* rock-salt MgO, oxygen-vacancy-assisted migration of oxygen-site nitrogen, path: the lowest for long-range travel, charge -1: r2SCAN (remark: a rival form or path lies close; not checked against measurements) migration volume ΔVm = ∂Em/∂P 9.0 Å3, strain derivative of the migration barrier for biaxial strain in the (001) plane (tensile positive), minimum over orientations -235 meV/%, dE_m/dε for in-plane biaxial strain, (001) plane (ε > 0 in tension, max. over orientations) -78 meV/%, minimum strain derivative of the migration barrier over orientations, uniaxial stress along [110] (tensile strain positive) -208 meV/%, maximum strain derivative of the migration barrier over orientations, uniaxial stress along [110] (tensile strain positive) -16 meV/%
* wurtzite BeO in P63mc, Hf migration by the interstitial mechanism, path: the lowest for long-range travel within one plane, charge +4: r2SCAN (remark: a rival form or path lies close; not checked against measurements) migration volume ΔVm = ∂Em/∂P 1.4 Å3, biaxial strain sensitivity of the activation energy for migration, (001) plane, tension positive 198 meV/%, minimum strain derivative of the migration barrier over orientations, uniaxial stress along [100] (tensile strain positive) -14 meV/%, maximum strain derivative of the migration barrier over orientations, uniaxial stress along [100] (tensile strain positive) 141 meV/%
* zinc-blende InP in F-43m, He migration by the interstitial mechanism, path: the lowest for long-range travel, charge 0: r2SCAN (remark: a rival form or path lies close; this method missed its lab check) migration volume ΔVm = ∂Em/∂P 2.5 Å3, biaxial strain sensitivity of the activation energy for migration, (001) plane, tension positive -10 meV/%, minimum strain derivative of the migration barrier over orientations, uniaxial stress along [110] (tensile strain positive) -19 meV/%, maximum strain derivative of the migration barrier over orientations, uniaxial stress along [110] (tensile strain positive) 9 meV/%
* α-Al2O3 in R-3c, oxygen-vacancy-assisted migration of oxygen-site sulfur, path: the lowest for long-range travel within one plane, charge 0: HSE06 (remark: a rival form or path lies close; not checked against measurements) migration volume ΔVm = ∂Em/∂P 4.7 Å3, biaxial strain sensitivity of the activation energy for migration, (001) plane, tension positive -164 meV/%, minimum strain derivative of the migration barrier over orientations, uniaxial stress along [100] (tensile strain positive) -85 meV/%, maximum strain derivative of the migration barrier over orientations, uniaxial stress along [100] (tensile strain positive) -42 meV/%
* zircon-type HfSiO4, oxygen-vacancy-assisted migration of oxygen-site carbon, path: the lowest for long-range travel along one line, charge -2: DD-r2SCAN (remark: a rival form or path lies close; not checked against measurements) migration volume ΔVm = ∂Em/∂P 7.5 Å3, biaxial strain sensitivity of the activation energy for migration, (001) plane, tension positive -66 meV/%, minimum strain derivative of the migration barrier over orientations, uniaxial stress along [100] (tensile strain positive) -51 meV/%, maximum strain derivative of the migration barrier over orientations, uniaxial stress along [100] (tensile strain positive) -12 meV/%
* ZrSiO4 in I41/amd, Ge(i) diffusion, path: the lowest for long-range travel along one line, charge 0: r2SCAN (remark: a rival form or path lies close; not checked against measurements) migration volume ΔVm = ∂Em/∂P 0.8 Å3, biaxial strain sensitivity of the activation energy for migration, (001) plane, tension positive -57 meV/%, minimum strain derivative of the migration barrier over orientations, uniaxial stress along [100] (tensile strain positive) -38 meV/%, maximum strain derivative of the migration barrier over orientations, uniaxial stress along [100] (tensile strain positive) -16 meV/%